Computed values

| formula | space group | method | result |
|---|---|---|---|
| molybdenum iron germanide (Mo2Fe3Ge) | R-3m | r2SCAN | average net Bader charge per Mo atom 0.37 e; average net Bader charge per Fe atom -0.06 e; average net Bader charge per Ge atom -0.56 e |
| intermetallic LaCu2Ga3 | P6/mmm | r2SCAN | small-sphere absorption in water over the 400–700 nm range 14 μm²/μm³; small-sphere absorption in water over the 700–1350 nm range 3.7 μm²/μm³ |
| La2RuSn2 | C2/m | r2SCAN | volume per atom 27.5 A^3/atom |
| CuPd2F6 | P42/mnm | r2SCAN | average electron effective mass 3.50 m_0 |
| antiperovskite Mn3PdN | Pm-3m | r2SCAN | unsigned quadrupole coupling constant (QCC) of N 0.260 MHz; N NQR frequency ν_NQR (highest line) 0.195 MHz |
| calcium neptunium fluoride (CaNpF6) | Fm-3m | r²SCAN+U | opposite-spin valence band edge below the VBM 2.75 eV; CBM offset between the two spin channels 0.24 eV |
| UOBr4 | I4/m | r²SCAN+rVV10 | convex hull distance ΔE_hull 9 meV/atom; cohesive energy E_c 4.15 eV atom⁻¹; calculated density 5.25 g/cm3; SOC-corrected formation energy -1.727 eV atom⁻¹ |
| BiCuP2Se6 | P-31c | r²SCAN shifted to the HSE06 gap + SOC | n_∞ 3.26; electronic dielectric constant 10.7; optical constant n at 589 nm 3.43; Δn(λ → ∞) 0.673; 589 nm birefringence 0.798; direct absorption onset at α = 1 μm⁻¹ 1.54 eV |